DFT results

Within RPBE//rev-vdW-DF2, the reaction Ir(CH3C(O)CHC(CH2)O)(CO)2* → Ir(CO)2* + CH3C(O)CHC(CH2)O* on Ir(100) (remark: no saddle was found on the path) is found to have an energy of the proposed path's top above the adsorbed reactant of 0.45 eV.